La4SnSbSe2 (P2/m); r²SCAN+rVV10; volume per atom: 31.8 Å³/atom
SrRh2SnBi (P4/nmm); r2SCAN; volume per atom: 22.9 Å³/atom
GdTbCu2O4 (P-3m1); r2SCAN; volume per atom: 15.8 Å³/atom
Cs2K3TlBr6 (C2/m); r²SCAN+rVV10; volume per atom: 38.9 Å³/atom